Formula  System  Method  Average H–C bond length (2 bonds of the defect H, 96-site supercell, single k-point) [Å]
diamond (C)  Si–H complex (Si<sub>C</sub>–H<sub>i</sub>), charge +1, C1 symmetry  PBEsol at r2SCAN's lattice  1.160